First-principles data

CaScSb (I4/mmm) by r²SCAN+rVV10 => formation energy -1.01 eV per atom
Hf2TaMn3 (P63/mmc, hexagonal) by r2SCAN => formation energy -0.13 eV per atom
ZnBe3Te4 (P-43m, cubic) by HSE06 => formation energy -0.51 eV per atom
Hf6Fe16Si7 (Fm-3m, cubic) by r2SCAN => formation energy -0.41 eV per atom
PaNi4Pt (F-43m, cubic) by r2SCAN => formation energy -0.54 eV per atom
ilmenite NaBiO3 by r²SCAN+rVV10 => formation energy -1.32 eV per atom
La5RuPb3 (P63/mcm, hexagonal) by r2SCAN => formation energy -0.67 eV per atom
Mn2Co2GaGe (Pmc21, orthorhombic) by r2SCAN => formation energy -0.19 eV per atom